Simulation summary

* Ni₂O₃ (nickel(III) oxide) in Cmcm: AM05 density of states N(E) averaged over approximately EF ± 0.2 eV 0.519 states/eV per atom, spin polarization near the Fermi level -16.51 %, maximum atom-resolved spin moment 1.345 μ_B
* Sc₂AsTe in R3̄m: LDA density of states N(E) averaged over approximately EF ± 0.2 eV 0.446 states/eV per atom, average vF 4.869 10⁵ m/s